Calculated properties

Formula  Space group  Case  Theory  Remark  Result
wurtzite aluminum nitride  P6₃mc  (Sc_Al–V_Al) defect complex, most favourable atomic arrangement for each defect charge  r²SCAN  not checked against measurements  lowest eigenvalue of the elastic dipole tensor in charge state -2, with the Fermi level at the VBM (positive for lattice expansion) -6.3 eV; P2 (principal elastic dipole components ordered P1 ≤ P2 ≤ P3, positive = expansive), q = -2, EF = E_VBM 25.6 eV; P_max(q = -2, EF = E_VBM), largest eigenvalue of the elastic dipole tensor (positive = expansion) 27.3 eV
HfO2  Pca21  C on O's site next to Ti on Hf's site, charge -1, spin 1/2, on the O site with 3 Hf at a mean 2.10 Å, about C1 symmetry, nucleus: O with 2 Hf at 2.02 to 2.12 Å and 1 Ti at 2.10 Å, 2.66 Å from the atom with the most spin  r²SCAN on HSE06 geometries  this charge is never the stable one; the electron may be partly the host's own; in a test radical the isotropic part was over 25% off the all-electron value  isotropic hyperfine parameter a for ¹⁷O -12.4 MHz; A_dip(¹⁷O) (A∥ = A_iso + 2A_dip) -6.54 MHz
reaction Ru(PhEt)(chd)* → Ru(cyclo[CH2CHCHCHCHCH])(PhEt)* + H* on Ru(0001)  -  PhEt: ethylbenzene, chd: 1,3-cyclohexadiene  harmonic transition-state theory on rev-vdW-DF2  this method missed its lab check on barriers; an adsorbate's ring lies on the surface, and has nearly left its metal  log10 of the backward rate constant in site⁻¹ s⁻¹ at 300 °C and unit coverages -16.9
low-density a-InGaZnO₄ model with ρ = 5.24 g·cm⁻³  -  O atom (of a hydroxyl; neighbours Zn at 1.90 Å (which has 4 O), In at 2.14 Å (5 O); H at 0.972 Å; 0.97 Å from the defect) at interstitial H (charge +1; as a hydroxyl; nearest metals Zn at 2.5 Å, In at 2.7 Å, Zn at 3.0 Å, Zn at 3.1 Å and Ga at 3.4 Å)  LAK on r²SCAN geometries  such values missed their lab check; a learned potential made the glass; includes a lasting rearrangement of the glass  C_Q (e²qQ/h) of ¹⁷O 6.88 MHz; ηQ 0.79
β-Si₃N₄(0001) with 6.0 NH₂/nm² and 6.0 NH/nm²  -  band of the Mo-N stretch of N bonded to Mo and Si (mixed with the Si-N stretch of N bonded to Mo and Si; twist of NH2 bonded to two Si; one mode per cell) at the reacting site after the step N-MoF5* + NH3 → N-MoF4(NH2)* + HF (earlier: MoF6 binds at N-H and loses F as HF; one surface proton had also moved), computational cell 1.5 nm² in area  r²SCAN+rVV10  the product may have lower forms  ⟨d⟩ of the stretching bonds 1.767 Å; bond-projected interatomic force constant in Cartesian coordinates 31.9 eV/Å²; contribution of the assigned motion to the band 37 %
boundary diffusion of N in fcc Au along the Σ11 (113)[1-10] symmetric tilt boundary  -  -  GGA-PBEsol  the same calculation in r2SCAN missed its lab check  relative energy of substitutional N, referenced to the most stable N state there 0.35 eV; energy of N in the interstitial position above its ground-state configuration there 0.00 eV
SiBrI* dissociation to SiBr* and I* on C54-phase TiSi₂(131) with mixed Si/Ti termination (indexed with a < b < c)  -  -  harmonic transition-state theory on rev-vdW-DF2  this method missed its lab check on barriers; a bond is so stretched that an adsorbate may be little more than its pieces; the saddle has no imaginary mode on a rigid slab; further bonds break past the saddle  log10 of the forward rate coefficient in s⁻¹ at 200 °C 9.9; log10 of the forward rate coefficient in s⁻¹ at 300 °C 10.6; log10 of the forward rate coefficient in s⁻¹ at 400 °C 11.1
CH₃NH₂ adsorbed on Al/Cu-terminated η2-CuAl(001) (axes b < c < a)  -  -  detailed balance with unit sticking on optB88-vdW//rev-vdW-DF2  the same calculation in rev-vdW-DF2 missed its lab check on binding energies  log10 of the rate constant for desorption in s⁻¹ at 200 °C 2.7; log10 of the rate constant for desorption in s⁻¹ at 300 °C 5.1; log10 of the rate constant for desorption in s⁻¹ at 400 °C 6.7
hafnium  P6₃/mmc  Y diffusion via vacancies, occupying the Hf lattice site, associated with a missing Hf atom  PBEsol on r²SCAN geometries  not checked against measurements  migration barrier in all three dimensions 0.97 eV; energy of the highest solute–vacancy exchange transition state above the lowest-energy solute–vacancy pair 0.42 eV; Eb(solute–vacancy), with Eb > 0 for attraction 0.18 eV
the aqueous cleavage of the Hf-O bond of Hf(OH)3-OZr(OH)3 (a cluster model of doped or mixed HfO2) by water  -  3 further explicit waters, in pure water, hydrolysis  LC-ωPBE-D3(BJ)/SMD//B3LYP-D4  this method missed its lab check; includes the metal's uptake of water; the metal may hold too few waters; forms with a further bridge, which can be much lower, were left out  G(reactant complex) − G(separated reactants) at 25 °C -97.6 kJ mol⁻¹; ΔG‡ (Hf–O cleavage, 25 °C, vs. separated reactants) -43.9 kJ mol⁻¹; product-complex free energy at 25 °C, referenced to the free reactants -62.7 kJ mol⁻¹
initially clean, unterminated 4H-SiC(11-20) after adsorbing 14.9 nm⁻² of Cl  -  reaction HCl(g) → Cl(surface) + 1/2 H2(g), periodic surface cell, 1.07 nm² in area  r²SCAN+rVV10  this method missed its lab check on metals; a rebuilt layer, which a real surface needn't reach  mean energy of reaction for building up this coverage from zero -0.97 eV
α-quartz germanium dioxide  P3₁21  (Hf_Ge–V_Ge) defect complex, charge -1, spin 1/2, about C1 symmetry, nucleus: O with 1 Ge at 1.70 Å and 1 Hf at 2.10 Å, part of the defect, 2.51 Å from the atom with the most spin  HSE  -  PAW-sphere p spin population of the atom 0.021 electrons
a-GaZnO (Ga:Zn = 1:2)  -  Ga atom (bonded to 4 O; 2.39 Å from the defect) at interstitial H (charge -1; as a hydroxyl; nearest metals Ga at 2.4 Å, Ga at 2.5 Å, Zn at 2.8 Å, Ga at 2.8 Å and Zn at 3.3 Å)  LAK on r²SCAN geometries  such values missed their lab check; a learned potential made the glass; it may ionize in a larger cell; metals trap two of the electrons, and in HSE06 such forms are almost never as stable as charge +1; includes a lasting rearrangement of the glass  ⁷¹Ga quadrupolar coupling constant C_Q -12.6 MHz
a-InGaO (In:Ga = 2:1)  -  Ga atom (neighbours O at 1.87, 1.91, 1.93, 2.09 and 2.10 Å; nearest metal Ga at 2.95 Å), defect-free, melt-quenched sample 4  r²SCAN  not checked against measurements; a learned potential made the glass  Ga 1s binding energy shift in the initial-state approximation, relative to the Ga mean in the pristine film 0.48 eV
A-lanthanum oxide  -  (Si_La–Oᵢ) defect complex, charge +2, spin 1/2, about Cs symmetry, nucleus: La with 7 O at 2.31 to 2.73 Å, 3.3 Å from the atom with the most spin, mean of 2 alike  HSE  the isotropic part lacks core polarization  isotropic hyperfine constant a_iso of ¹³⁹La 0.13 MHz; anisotropic HF constant b of ¹³⁹La (defined by A∥ = a + 2b) 3.39 MHz
SiMe3(NMe2) adsorbed on hydroxylated α-Al2O3(1-102), with 4.1 terminal OH and 4.1 bridging OH per nm²  -  coverage 0.82 per nm², intact  RPBE-D3//r²SCAN+rVV10  not checked against measurements  adsorption energy E_ads (negative = exothermic) -0.82 eV
single Pd adatom at a close-packed step of V(110)  -  -  transition-state theory on RPBE with PBEsol's prefactor  the same calculation in r2SCAN+rVV10 missed its lab check on barriers; the program warned about an electronic state; the prefactor is assumed, and may be tenfold off  step-edge exchange rate per path for adatom descent at 25 °C 110000 s⁻¹; step-edge exchange rate per path for adatom descent at 100 °C 3.1e+06 s⁻¹; step-edge exchange rate per path for adatom descent at 250 °C 1.3e+08 s⁻¹; step-edge exchange rate per path for adatom descent at 400 °C 1.1e+09 s⁻¹
amorphous HfO₂ on an amorphous In₂O₃ substrate  -  In atom (bonded to 5 O at 2.11 to 2.34 Å; 2.8 Å from the defect's centre; 3.4 Å into the amorphous In2O3 from the interface) at an O vacancy with 2 N in place of 2 O beside it (charge +5; spin moment 1 μB; 0.7 Å into the amorphous In2O3 from the interface) in a stack  PBEsol ΔSCF on HSE06 geometries  atoms' shifts narrowly missed their lab check; one small model of the interface; the mean of any spin-split line; includes a wider rearrangement of the stack; an unsure alignment; atoms move off their sites; the defect has rebonded away from its first site  In 3d core-electron binding energy shift (ΔCEBE), zeroed at the interior average of the amorphous In₂O₃ film without the defect 0.59 eV
LiRh₃  Imm2  -  HSE  not checked against measurements  total Fermi surface area, summed over both spins 46.1 Å⁻²; vF (Fermi-surface average) 7.52 ×10⁵ m/s; DOS at EF 0.574 states/(eV atom)
ZB indium phosphide  -  (Mg_In–P_In) defect complex, charge 0, spin 1/2, about C1 symmetry, nucleus: P with 1 P at 2.27 Å and 3 In at 2.61 to 2.68 Å, 4.0 Å from the atom with the most spin  DD-PBE0 on HSE06 geometries  the isotropic part lacks core polarization  isotropic component of the phosphorus-31 hyperfine tensor 92.5 MHz; axial hyperfine parameter b of phosphorus-31 (with A∥ = a + 2b) 17.4 MHz
Ge(001)-(2×1):H surface, apart from the reacting sites  -  reaction AsH2C(CH3)3(g) → AsHC(CH3)3* + H* (dissociative adsorption; AsHC(CH3)3 goes to the Ge atom and H to the Sn atom) at the two atoms of one dimer (bare Ge and bare Sn), slab model with a 2.56 nm² lateral cell  transition-state theory on r²SCAN+rVV10  this method missed its lab check on barriers  log10 k (s⁻¹) for barrier crossing from the adsorbed state, 300 °C 6.3; log10 k (s⁻¹) for barrier crossing from the adsorbed state, 400 °C 7.3; log10 k (s⁻¹) for barrier crossing from the adsorbed state, 500 °C 8.0
the second transition state in the aqueous cleavage of the Si-O bond of SiH3-OH by water (helped by H3PO4)  -  3 further explicit waters, etchant at 1 mol/L, associative path; at this point: Si-O breaks and H transfer  ωB97M-V/SMD//B3LYP-D4  -  Si–O(leaving group) Wiberg bond index 0.32; IAO charge on the central Si atom 0.99 e; IAO partial charge of the leaving oxygen atom -0.72 e
silicon  Fd-3m  Hf substituting for Si at an undissociated 60° dislocation, Burgers vector 1/2⟨110⟩, line along ⟨110⟩, glide plane (111), core structure: glide set, with a 5/7 ring and its core atoms paired along the line, one defect per 15.4 Å of line  dielectric-dependent r²SCAN hybrid on r²SCAN geometries  the same calculation in r2SCAN missed its lab check  Eb to the dislocation (q = 0, Eb > 0 attractive) 1.49 eV
gaseous Sn(NEtMe)2  -  name: bis(ethylmethylamido)tin  binary-encounter-Bethe (BEB) theory on G0W0 levels//ωB97X-D3(BJ)  this method missed its lab check  peak value of the total electron ionisation cross-section Q_ion 28.0 Å²